Computed values

crystal	space group	case	theory	result
intermetallic La3Tl5 (111)	Cmcm, no. 63	-	PBE	surface energy γ 0.64 J/m^2
CaBe2Ge2-type LaIr2Si2 (001)	-	-	learned potential, on a structure that it relaxed and DFT didn't	C adsorption energy from a machine-learned potential (structure relaxed with the same potential) 2.42 eV; ΔE_ads of CH3 (ML potential for both geometry optimisation and energy) -0.28 eV; carbon adsorption energy minus CH3 adsorption energy, relaxed and evaluated with a machine-learning interatomic potential 2.69 eV
tetragonal KN3	I4/mcm	(112) surface	r2SCAN+rVV10	surface energy γ 0.30 J/m^2
bismuth cadmium gallium oxide BiCd2GaO6	R3, no. 146	-	HSE06	calculated direct band gap 1.38 eV